Calculated properties

Compound  Symmetry  Theory  Result
Pt1 Sr2 Zn2  C2/m, monoclinic  r²SCAN  color coordinate L* 78; a* (CIELAB colour) 2; CIELAB b* 7; CIE 1976 a,b chroma 7
Ba2 N1 Rh1 Zn1  P4/mmm, tetragonal  r2SCAN+rVV10  C11 100 GPa; C12 19.4 GPa; C13 28.5 GPa; C33 246 GPa; C44 22.4 GPa; C66 10.5 GPa